DFT results

r²SCAN molecular dynamics predicts that the recoil ejection of Ga(OH) from the surface of rearranged form of amorphous InGaZnO4 with OH (individual trajectory after a 16.61 eV surface-normal kick toward the vacuum on Ga(OH) as a whole, linked to the slab by 3 Ga–O bonds, its Ga located 2.48 Å below the uppermost atom, 1.16 nm² cell at 0 K) (remark: may be off, as the trajectory didn't conserve energy well; a learned potential made the glass) has a Ga(OH) displacement along the outward normal at t = 82.23 fs of 3.53 Å, a Ga(OH) displacement along the outward normal at t = 100.23 fs of 4.01 Å, a Ga(OH) displacement along the outward normal at t = 121.23 fs of 4.53 Å, a Ga(OH) displacement along the outward normal at t = 143.43 fs of 5.00 Å, a Ga(OH) displacement along the outward normal at t = 172.35 fs of 5.52 Å and a Ga(OH) displacement along the outward normal at t = 205.35 fs of 6.00 Å.